DFT results

Q: What does r2SCAN+rVV10 give for PtSSe (space group P21/m) (remark: doubtful)?
A: The density of states within about 0.2 eV of the Fermi level is 0.109 states/eV per atom.

Task: estimate the DFT-PBEsol result for La₃Tl (space group No. 221) (biaxial ε∥ = -1.2%, (001) plane).
Answer: density of states within about 0.2 eV of the Fermi level 1.305 states/eV per atom, mean Fermi velocity 2.932 10⁵ m/s, energy relative to the unstrained cell 1.411 meV/atom and mean in-plane stress, positive in tension -0.720 GPa

Q: What does DFT-PBE give for InBP₂ (space group No. 156) (using the GaBP₂ cell parameters)?
A: The density of states within about 0.2 eV of the Fermi level is 0.161 states/eV per atom and the mean Fermi velocity is 3.426 10⁵ m/s.

Q: What does DFT-PBEsol give for PtNi₃Si₄ (space group No. 65)?
A: The density of states within about 0.2 eV of the Fermi level is 0.333 states/eV per atom.

Q: What does DFT-PBE give for Ga₅AsSb₄ (space group No. 160) (biaxial ε∥ = +1%, (10-10) plane)?
A: The density of states within about 0.2 eV of the Fermi level is 0.023 states/eV per atom.

Task: estimate the DFT-PBEsol result for GdO₂ (space group No. 225) (at 4 GPa).
Answer: density of states within about 0.2 eV of the Fermi level 0.702 states/eV per atom, mean Fermi velocity 2.506 10⁵ m/s, spin polarisation near the Fermi level 99.99 % and largest spin moment on one atom 6.618 μB

Q: What does PW91 give for In2NS (space group R-3m)?
A: The density of states within about 0.2 eV of the Fermi level is 0.250 states/eV per atom and the mean Fermi velocity is 9.180 10⁵ m/s.

Q: What does DFT-PBEsol give for WTi₂VSi₄ (space group No. 25) (biaxial ε∥ = -0.75%, (001) plane)?
A: The density of states within about 0.2 eV of the Fermi level is 0.541 states/eV per atom.

Q: What does DFT-PBE give for YMnSi (space group No. 129)?
A: The density of states within about 0.2 eV of the Fermi level is 0.743 states/eV per atom, the spin polarisation near the Fermi level is -43.64 % and the largest spin moment on one atom is 2.064 μB.

Q: What does DFT (LDA) give for ZrSi₄C₃Ge₂ (space group No. 156)?
A: The density of states within about 0.2 eV of the Fermi level is 0.293 states/eV per atom.

Q: What does DFT-PBEsol give for Ti3Ni3GeSi2 (space group P-62m) (at 12 GPa)?
A: The density of states within about 0.2 eV of the Fermi level is 0.589 states/eV per atom.

Task: estimate the DFT-PBE result for WMoN₂ (space group No. 164).
Answer: density of states within about 0.2 eV of the Fermi level 0.450 states/eV per atom and mean Fermi velocity 7.243 10⁵ m/s

Q: What does r2SCAN+rVV10 give for TiW₂HfSi₄ (space group No. 25)?
A: The density of states within about 0.2 eV of the Fermi level is 0.374 states/eV per atom.

Q: What does DFT-PBEsol give for an ultrathin sheet of ReSSe?
A: The density of states within about 0.2 eV of the Fermi level is 0.551 states/eV per atom and the mean in-plane Young's modulus of the sheet is 125.3 N/m.

Q: What does DFT (LDA) give for tetragonal Bi₂Pd?
A: The density of states within about 0.2 eV of the Fermi level is 0.444 states/eV per atom.

Task: estimate the DFT-r2SCAN result for HfAl (space group No. 123) (using the TiAl cell parameters).
Answer: density of states within about 0.2 eV of the Fermi level 0.623 states/eV per atom, mean Fermi velocity 5.919 10⁵ m/s, shear modulus (Hill average) 93.80 GPa, Young's modulus (Hill average) 242.8 GPa, elastic constant C11 315.5 GPa and elastic constant C12 132.7 GPa

Task: estimate the DFT (LDA) result for ZrTiS₂Se₂ (space group No. 6) (remark: doubtful).
Answer: density of states within about 0.2 eV of the Fermi level 0.153 states/eV per atom

Task: estimate the DFT-PBEsol result for La₂FeAlO₆ (space group No. 148) (uniaxially strained by -3% along [0001]).
Answer: density of states within about 0.2 eV of the Fermi level 0.499 states/eV per atom, spin polarisation near the Fermi level -100 %, largest spin moment on one atom 0.878 μB, energy relative to the unstrained cell 9.168 meV/atom and uniaxial stress, positive in tension -8.906 GPa

Task: estimate the r2SCAN+rVV10 result for Ni₂Cu₃Al₃ (space group No. 12) (biaxial ε∥ = -1.5%, (010) plane).
Answer: density of states within about 0.2 eV of the Fermi level 0.324 states/eV per atom

In the lab, BiFeO3 (R3c) shows an ordered moment of 3.75 μB (for Fe).
Task: estimate the PW91 result for cubic perovskite BiFeO₃.
Answer: density of states within about 0.2 eV of the Fermi level 0.546 states/eV per atom, spin polarisation near the Fermi level -63.72 % and largest spin moment on one atom 2.383 μB

Task: estimate the PBEsol+SOC result for alpha-Pt₂Si (biaxial ε∥ = +1%, (001) plane).
Answer: density of states within about 0.2 eV of the Fermi level 0.309 states/eV per atom and mean Fermi velocity 8.057 10⁵ m/s

Task: estimate the DFT-PBEsol result for NaPt₃B (space group No. 191).
Answer: density of states within about 0.2 eV of the Fermi level 0.301 states/eV per atom

Q: What does DFT (LDA) give for Ge₂S₂SeTe (space group No. 156)?
A: The density of states within about 0.2 eV of the Fermi level is 0.456 states/eV per atom.

Q: What does DFT (LDA) give for NbMoN2 (space group P-3m1) (+1% biaxial strain in the (11-20) plane)?
A: The density of states within about 0.2 eV of the Fermi level is 0.406 states/eV per atom.

Q: What does RPBE give for HfTa3C2N2 (space group P3m1) (-2.4% uniaxial strain along [0001])?
A: The density of states within about 0.2 eV of the Fermi level is 0.389 states/eV per atom.

Q: What does DFT-PBE give for WSiC₂ (space group No. 156) (+3% shear deformation between [1-100] and [0001])?
A: The density of states within about 0.2 eV of the Fermi level is 0.328 states/eV per atom.

Task: estimate the DFT-PBEsol result for WMo₂CrN₄ (space group No. 156) (uniaxially strained by -4.5% along [0001]).
Answer: density of states within about 0.2 eV of the Fermi level 0.513 states/eV per atom, energy relative to the unstrained cell 46.00 meV/atom and uniaxial stress, positive in tension -34.32 GPa

Task: estimate the DFT-r2SCAN result for TaRuCo2 (space group P4/mmm).
Answer: density of states within about 0.2 eV of the Fermi level 0.901 states/eV per atom and mean Fermi velocity 3.437 10⁵ m/s

Task: estimate the DFT-PBEsol result for SbAlNP (space group P3m1) (on the lattice of GaAlNP).
Answer: density of states within about 0.2 eV of the Fermi level 0.176 states/eV per atom

Q: What does DFT-PBE give for TaWS2Se2 (space group P3m1)?
A: The density of states within about 0.2 eV of the Fermi level is 0.420 states/eV per atom.

Q: What does DFT-PBEsol give for Cu₂FeSnSe₄ (space group No. 121) (uniaxially strained by -1.5% along [110])?
A: The density of states within about 0.2 eV of the Fermi level is 0.457 states/eV per atom, the spin polarisation near the Fermi level is -45.04 %, the largest spin moment on one atom is 2.971 μB, the energy relative to the unstrained cell is 1.003 meV/atom and the uniaxial stress, positive in tension is -0.905 GPa.

Task: estimate the WC result for TaRu₂ (space group No. 227).
Answer: density of states within about 0.2 eV of the Fermi level 1.226 states/eV per atom